MgO (Fm-3m), (110) surface, 7.4 Å film by rev-vdW-DF2 => calculated electronic band gap 1.64 eV [experiment: bulk MgO (rock salt, Fm-3m): band gap 7.7 eV]
Mo, film with its surfaces parallel to the (110) planes, thickness ~9 Å, Fe replacing the outermost Mo atoms by PBE => calculated electronic band gap 0.00 eV
(11-20)-oriented wurtzite ZnS surface, thickness t = 3.8 Å by HSE06@PBE => calculated electronic band gap 4.24 eV [experiment: bulk ZnS (2H, P63mc): band gap 3.91 eV (2 K, gap at Gamma)]
(11-20)-oriented GaBNP surface (R3m, rhombohedral), thickness t = 9.6 Å by HSE06@PBE => calculated electronic band gap 1.77 eV
W2Ta (Fmmm, orthorhombic) by PBE => calculated electronic band gap 0.00 eV
MgLu2S4 (Fd-3m, cubic) by PBE+D3(BJ) => calculated electronic band gap 1.74 eV
InS (P63/mmc, hexagonal), 2D form, 3 layers thick by LDA => calculated electronic band gap 0.99 eV [experiment: bulk InS (orthorhombic, Pnnm): band gap 1.9 eV]
ordered Sn0.5Si0.5O2 (Cmmm, orthorhombic) by HSE06 => calculated electronic band gap 4.10 eV
In2GaAlP4 (Cm) by PBEsol => calculated electronic band gap 0.93 eV [experiment: Al0.25Ga0.25In0.5P (alloy, F-43m): band gap 2.25 eV (disordered alloy, at direct-indirect crossover composition)]
ordered Hf0.5Zr0.5S2 (C2/m, monoclinic), 2D form, 1-layer by HSE06 => calculated electronic band gap 1.92 eV
orthorhombic Cu2GeSe3 by r2SCAN => calculated electronic band gap 0.00 eV [experiment: band gap 0.8 eV]
Ge5SiC2 (P3m1) by PBEsol => calculated electronic band gap 0.00 eV
phenacite-type Ge3N4 by LDA => calculated electronic band gap 2.15 eV
Cd2RbCsBr6 (Fm-3m, cubic) by PBE0 => calculated electronic band gap 2.29 eV
zinc-blende GaAs (F-43m) by WC => calculated electronic band gap 0.33 eV [experiment: band gap 1.42 eV (sphalerite, 298 K)]
AlScO3 perovskite by PBEsol => calculated electronic band gap 4.58 eV
Ti3CdZnO8 (R3m, rhombohedral) by RPBE => calculated electronic band gap 2.10 eV
Hf3ZrNb2C3N3 (Pm) by PBEsol => calculated electronic band gap 0.00 eV
MoWS3Se (Cm, monoclinic), 2D form, 1-layer by HSE06 => calculated electronic band gap 2.36 eV
Bi2Sb2Se3Te3 (Pm, monoclinic), 2D form, 1-layer by HSE06@PBE => calculated electronic band gap 1.18 eV
CaTe, film with its surfaces parallel to the (110) planes, thickness ~9 Å, Mg replacing the outermost Ca atoms by HSE06 => calculated electronic band gap 1.62 eV
AlLiO2 (P41212, tetragonal) by HSE06@PBE => calculated electronic band gap 6.29 eV
(010)-oriented Zn3SSeTe surface (Cm, monoclinic), thickness t = 8.2 Å by HSE06@PBE => calculated electronic band gap 2.90 eV
wurtzite GaN (P63mc) by LDA => calculated electronic band gap 1.95 eV [experiment: band gap 3.45 eV (wurtzite, 298 K)]